First-principles data

Al2VF4 [I4/mmm, no. 139] was studied in HSE, where its theoretical bandgap energy equals 0.00 eV.